Simulation summary

[LAK on r²SCAN geometries] amorphous InGaZnO₄ (a-InGaZnO₄), Zn atom (bonded to 5 O; 3.05 Å from the defect) at interstitial H (charge -1; as H on metal; nearest metals Zn at 1.7 Å, In at 1.8 Å, Ga at 2.9 Å, Zn at 3.0 Å and In at 3.2 Å) (remark: such values missed their lab check; a learned potential made the glass; usually not the lowest form at this charge; includes a lasting rearrangement of the glass): C_Q(⁶⁷Zn) = 15.6 MHz
[HSE06 on r²SCAN geometries] amorphous indium zinc oxide with an atomic In:Zn ratio of 1:3, Zn atom (bonded to 4 O; 3.63 Å from the defect) at interstitial H (charge -1; as a hydroxyl; nearest metals Zn at 2.2 Å, Zn at 2.4 Å, Zn at 2.4 Å, Zn at 2.4 Å and Zn at 2.4 Å) (remark: such values missed their lab check; a learned potential made the glass; it may ionize in a larger cell; metals trap two of the electrons, and in HSE06 such forms are almost never as stable as charge +1): C_Q(⁶⁷Zn) = 16.6 MHz